First-principles data

transition-state theory on optB88-vdW//r²SCAN+rVV10 run on Cu (111), bare, tricarbonyl(trimethylenemethane)ruthenium adsorbed on a full inhibitor layer of acetylacetone (enol) (bound by Hacac → C5H7O2* + ½ H2; 2.7 per nm²), less one molecule per cell,, supercell area 1.48 nm², p_gas = 10 Pa (remark: not checked against measurements; the inhibitors move aside, over an unknown barrier; with estimated vibrations) finished: log10 θ_mol,eq (fractional, non-reactive) at 250 °C = -8.3
transition-state theory on r²SCAN+rVV10 run on W (110), bare, reaction [C8H20NSi]* + Hf(NMe2)4 → NMe2* + [C8H20NSi]Hf(NMe2)3* (Hf(NMe2)4 = tetrakis(dimethylamido)hafnium) at a full inhibitor layer of (tert-butyl)(dimethylamino)dimethylsilane (bound by SiMe2(tBu)(NMe2) → SiC8H20N* + ½ H2; 2.0 per nm²), supercell area 1.48 nm², p_gas = 10 Pa (remark: not checked against measurements; from a constrained structure, not a true saddle; the final products' energy is unknown; with estimated vibrations) finished: log10 of the net rate per site in s⁻¹ at 150 °C, for this reaction in the absence of competing ones = -44.1, log10 of the net rate per site in s⁻¹ at 250 °C, for this reaction in the absence of competing ones = -37.0, log10 of the net rate per site in s⁻¹ at 350 °C, for this reaction in the absence of competing ones = -32.1
transition-state theory on optB88-vdW//r²SCAN+rVV10 run on a-SiO2 with an OH site density of 4.1 sites/nm², TiI4 adsorbed on a full inhibitor layer of (dimethylamino)trimethylsilane (bound by SiMe3(NMe2) + H* → SiC3H9* + C2H7N; 2.8 per nm²), supercell area 1.45 nm², p_gas = 10 Pa (remark: not checked against measurements; one patch of a glass that a learned potential made; the slab has a lower form; with estimated vibrations) finished: log10 θ_mol,eq (fractional, non-reactive) at 400 °C = -9.7
r²SCAN+rVV10 run on m-HfO2(-111) with surface hydroxyls present as bridging OH (2.3 nm⁻²) and terminal OH (2.3 nm⁻²), full inhibitor layer of butanethiol (bound by BuSH + OH* → C4H9S* + H2O), lateral cell area 1.31 nm², 3.8 molecules per square nanometre (remark: the full layer is unfavourable at 200 °C and 100 Pa) finished: absolute energy of the slab's highest occupied level (vs. vacuum) = -5.59 eV, vacuum-referenced conduction band minimum (CBM) of the slab = -1.86 eV
optB88-vdW//r²SCAN+rVV10 run on bare TiN(100), reaction [CH3S]* + Mo(CO)6 → [CH3S]Mo(CO)5* + CO at a full inhibitor layer of methanethiol (bound by MeSH → CH3S* + ½ H2; 6.2 per nm²), less one molecule per cell,, 1.78 nm² cell (remark: not checked against measurements) finished: ETS − E(separated reactants) = 0.97 eV, activation barrier relative to the adsorbed state = 1.46 eV, energy of the adsorbed products relative to the separated reactants = 0.61 eV, ΔE_rxn (separated reactants → separated products) = 0.62 eV
transition-state theory on r²SCAN+rVV10 run on Co native oxide surface model: wurtzite CoO(0001), 5.7 OH/nm², all bridging, reaction [C4H9O3P]* + HfCl4 → Cl* + [C4H9O3P]HfCl3* at a full inhibitor layer of butylphosphonic acid (bound by BuPO3H2 → PC4H10O3* + H*; 2.8 per nm²), less one molecule per cell,, supercell area 1.40 nm², p_gas = 10 Pa (remark: not checked against measurements; from a constrained structure, not a true saddle; with estimated vibrations) finished: log10 of the prefactor of the reaction from the adsorbed state in s⁻¹ at 250 °C = 13.1, base-10 logarithm of the unimolecular rate constant from the adsorbed state in s⁻¹ at 250 °C = 3.1
optB88-vdW//r²SCAN+rVV10 run on a-Al2O3 with an OH site density of 7.2 sites/nm², reaction Ru(acac)3 → Ru(acac)2* + acac* (Ru(acac)3 = tris(acetylacetonato)ruthenium), surface cell area 2.22 nm² (remark: r2SCAN+rVV10 missed its lab check on barriers; one patch of a glass that a learned potential made; the slab has a lower form) finished: ETS − E(separated reactants) = 0.28 eV, largest step barrier relative to a minimum on the path = 2.04 eV
transition-state theory on rev-vdW-DF2//r²SCAN+rVV10 run on β-Si3N4(0001) with Si-H and NH surface densities of 6.0 and 6.0 nm⁻², reaction N-H* + Hf(NMe2)4 → N-Hf(NMe2)3* + HNMe2 (Hf(NMe2)4 = tetrakis(dimethylamido)hafnium), supercell area 1.50 nm², p_gas = 10 Pa (remark: this method missed its lab check on sticking probabilities) finished: log10 of the net rate per site in s⁻¹ at 150 °C, for this reaction in the absence of competing ones = -13.0, log10 of the net rate per site in s⁻¹ at 250 °C, for this reaction in the absence of competing ones = -11.9, log10 of the net rate per site in s⁻¹ at 350 °C, for this reaction in the absence of competing ones = -11.1, log10 of the net rate per site in s⁻¹ at 450 °C, for this reaction in the absence of competing ones = -10.5